Simulation summary

At the r2SCAN+rVV10 level, triclinic C12H16FeN6O2S2 [P-1] shows an electron effective mass of 2.30 m_e.
According to r²SCAN, cubic Ra2YbSbO6 [Fm-3m] has an electron effective mass of 11.00 m_e.
At the r²SCAN level, rhombohedral bismuth oxide (Bi2O3) [R-3c] shows an electron effective mass of 0.91 m_e.
At the r2SCAN+rVV10 level, triclinic C5H10N3O4P [P-1] shows an electron effective mass of 5.20 m_e.
According to r2SCAN+rVV10, K2Zn2Te2S [C2/m] has an electron effective mass of 0.34 m_e.
At the r2SCAN+U+rVV10 level, Al2VBr8 [C2/m] shows an electron effective mass of 14.00 m_e.
According to r2SCAN+U+rVV10, monoclinic Fe2VCl8 [C2/m] has an electron effective mass of 25.00 m_e.
According to r2SCAN+rVV10, triclinic C18H28N4O2S2Si [P-1] has an electron effective mass of 8.60 m_e.
At the r2SCAN+rVV10 level, orthorhombic SrCaMgSbP [Cmc21] shows an electron effective mass of 0.39 m_e.
According to r2SCAN+rVV10, hexagonal K6MnS4 [P63mc] has an electron effective mass of 0.52 m_e.
According to r²SCAN, rhombohedral potassium metaborate (KBO2) [R-3c] has an electron effective mass of 0.58 m_e.
At the r²SCAN level, tetragonal Li2SrCu2N2 [I41/amd] shows an electron effective mass of 0.29 m_e.
At the r²SCAN level, rhombohedral YAg2IO6 [R-3] shows an electron effective mass of 0.37 m_e.
According to HSE06 + SOC, Bi3AsTe6 [R3m] has an electron effective mass of 0.13 m_e.
At the r²SCAN level, trigonal NaInSiF6 [P312] shows an electron effective mass of 0.98 m_e.
At the r²SCAN level, tetragonal Na2PrDyO4 [I-4m2] shows an electron effective mass of 0.41 m_e.